Computed values

Q: What does rev-vdW-DF2 give for Mo(CO)4/Mo(110)?
A: The nearest-neighbour distance from adsorbate Mo to surface Mo is 2.54 Å, the shortest C–Mo bond length between adsorbate and surface is 2.03 Å, the shortest O–Mo bond length between adsorbate and surface is 2.06 Å, the longest Mo–C bond in the adsorbed species is 2.63 Å, the longest C–O bond in the adsorbed species is 1.35 Å and the d(Mo–O) in the adsorbate is 2.25 Å.